| crystal | symmetry | case | functional | remark | result |
|---|---|---|---|---|---|
| cleavage of SiH$_{3}$Cl* into SiH$_{3}$* and Cl* on the (111) face of Ni/Si-terminated NiSi predosed with 1.3 iPr-amd per square nanometre | - | 1.54 nm² cell, iPr-amd: N,N'-diisopropylacetamidinate | harmonic transition-state theory on optB88-vdW//rev-vdW-DF2 | the same calculation in rev-vdW-DF2 missed its lab check on clean surfaces' barriers; an adsorbed state may be short-lived; only an estimate, as no saddle converged | log₁₀ of the forward rate constant k$_{f}$ (s⁻¹) at 200 °C 7.8; log₁₀ of the forward rate constant k$_{f}$ (s⁻¹) at 300 °C 8.4; log₁₀ of the forward rate constant k$_{f}$ (s⁻¹) at 400 °C 8.9 |
| In-Ga-O in the amorphous phase (In:Ga at. ratio 1:5) | - | Ga atom (neighbours O at 1.80, 1.84, 1.90 and 2.11 Å; nearest metal Ga at 2.96 Å; 1.79 Å from the defect) at an O vacancy (charge +2; the missing O was bonded to 3 Ga; nearest metals Ga at 1.8 Å, Ga at 1.9 Å, Ga at 3.3 Å, Ga at 3.5 Å and Ga at 3.6 Å) | LAK on r2SCAN geometries | such values missed their lab check; a learned potential made the glass; includes a lasting rearrangement of the glass | quadrupole interaction constant C_Q of the ⁷¹Ga nucleus 47.4 MHz; quadrupolar asymmetry parameter η$_{Q}$ 0.69 |
| sphalerite-structure GaN:Dy (4.17 at.% of cations) | - | fully relaxed, single Ga$_{46}$Dy$_{2}$N$_{48}$ SQS | r2SCAN | the same calculation in HSE06 missed its lab check; 4f levels left out | calculated electronic band gap (counting any defect levels) 2.21 eV |
| H$_{2}$O/Rh(111) with 1.9 acac nm⁻² preadsorbed | - | 1.57 nm² cell, acac: acetylacetonate | rev-vdW-DF2 | this method missed its lab check on clean surfaces; the clean surface's cell may differ in width | change in adsorbate binding energy from the clean surface (positive = weakened, negative = strengthened) -0.30 eV |
| TiSi2 | Cmcm | interstitial Au | r2SCAN | not checked against measurements | heat of solution of Au from bulk gold 3.96 eV |
| zinc-blende InP | - | C–Si complex (CP–SiIn), charge 0, atom: In with 1 C at 2.30 Å and 3 P at 2.59 to 2.63 Å, 2.3 Å from the defect | HSE06 ΔSCF on r2SCAN geometries | such values missed their lab check, which had only other elements; one k-point can split like atoms by about 0.3 eV | In 3d binding energy shift with respect to the pristine bulk -0.04 eV |
| reaction of H$_{3}$PO$_{4}$ with Ge(OH)$_{3}$–OSiH$_{3}$ (model compound for oxidized SiGe) that cleaves the Ge–O linkage in aqueous solution | - | no extra explicit H2O, [etchant] = 1 M, associative mechanism | ωB97M-V/SMD//B3LYP-D4 | this method missed its lab check; the change with temperature is unreliable | effective activation Gibbs energy at 80 °C (maximum rise above the lowest preceding minimum, reactants included) 55.4 kJ/mol; per-bond log10 TST rate (rate in s⁻¹) for 1 M etchant at T = 80 °C 4.7; effective activation Gibbs energy at 160 °C (maximum rise above the lowest preceding minimum, reactants included) 71.6 kJ/mol; per-bond log10 TST rate (rate in s⁻¹) for 1 M etchant at T = 160 °C 4.3 |
| amorphous 1:3:6 indium-gallium-zinc oxide | - | O atom (neighbours Ga at 1.82 Å (which has 4 O), Zn at 1.98 Å (4 O), In at 2.06 Å (4 O)), quenched sample no. 7, free of defects, convolved with a 1 eV broadening function, energies calibrated on the observed peak of ZnO | r2SCAN with half a core hole | not checked against measurements; a learned potential made the glass | O K-edge peak absorption cross section (single peak) 1.26 Mb |
| gas-phase abstraction from Ta(CH$_{3}$O)$_{5}$ by atomic fluorine to form Ta(CH$_{3}$O)$_{4}$(HCHO) and HF | - | - | ωB97M-V//ωB97X-D3(BJ) | this method missed its lab check on transition metals' reaction enthalpies | molar reaction enthalpy Δ$_{r}$H at T = 298 K -169.9 kJ/mol; free enthalpy of reaction Δ$_{r}$G at 100 °C and 1 bar -178.3 kJ/mol; free enthalpy of reaction Δ$_{r}$G at 200 °C and 1 bar -180.8 kJ/mol; free enthalpy of reaction Δ$_{r}$G at 300 °C and 1 bar -183.4 kJ/mol; free enthalpy of reaction Δ$_{r}$G at 400 °C and 1 bar -186.1 kJ/mol |
| missing In atom near the interface of an Al$_{2}$O$_{3}$ film on In$_{0.5}$Ga$_{0.5}$As(110) | - | distance 7.0 Å into In$_{0.5}$Ga$_{0.5}$As from interface 2, (110) lower face of In$_{0.5}$Ga$_{0.5}$As meeting Al$_{2}$O$_{3}$, site coordinated by 4 As | TASK | one site in one model; a metastable level in HSE06; the defect moves or rebonds away from this site; the same calculation in HSE06 missed its lab check | +3/+2 CTL relative to the In$_{0.5}$Ga$_{0.5}$As VBM 0.14 eV; +1/0 CTL relative to the In$_{0.5}$Ga$_{0.5}$As VBM 0.48 eV |
| V_O+H complex in a-InSiO with In:Si = 5:1 | - | - | HSE06 | a learned potential made the glass; not checked against measurements; the RPA puts such levels lower in energy; some of its traps are shallow in r2SCAN, and may ionise in a larger cell; leaves out sites that trap nothing; at some sites another trap is over 1 eV lower | std. dev. of the charge-state transition level ε(+1/-1) over sites 0.34 eV; σ of ε(+1/-1) over sites, after any downhill hop at each charge 0.33 eV |
| amorphous 1:4:1 indium-gallium-zinc oxide | - | O atom (bonded to 1 In and 2 Ga; 2.74 Å from the defect) at interstitial H (charge -1; as H on metal; nearest metals Ga at 1.7 Å, Ga at 1.8 Å, Ga at 2.7 Å, Ga at 2.9 Å and Zn at 3.2 Å) | r2SCAN | such values missed their lab check; a learned potential made the glass; usually not the lowest form at this charge | ¹⁷O quadrupole coupling C_Q (eQV_zz/h) 5.61 MHz; quadrupolar asymmetry parameter η$_{Q}$ 0.37 |